Computed values

W2Se3Te, freestanding sheet
functional: r2SCAN+SOC
remark: doubtful
electron affinity: 3.50 eV

Bi2Sc2SeS3Te2, freestanding sheet
functional: GGA-PBE
electron affinity: 5.13 eV

GeSnSe4, freestanding sheet
functional: HSE
remark: doubtful: the step to a band edge, which was taken from another method's bands, may not hold here
electron affinity: 5.30 eV

GeSSe, freestanding sheet, lattice parameters set to SnSSe values
functional: LDA
electron affinity: 6.22 eV

In4TeSeS2, sheet, +2% uniaxial strain in its plane, at right angles to a shortest lattice vector, other dimensions held
functional: GGA-PBE
remark: doubtful
electron affinity: 4.69 eV

tin(II) oxide, freestanding sheet
functional: HSE
electron affinity: 2.46 eV

boron nitride, freestanding sheet, +0.8% in-plane biaxial strain
functional: PW91
electron affinity: 1.27 eV

Sb3InSe2Te4, freestanding sheet, -0.75% in-plane uniaxial strain perpendicular to the shortest lattice vector
functional: HSE06@PBE
remark: doubtful
electron affinity: 4.26 eV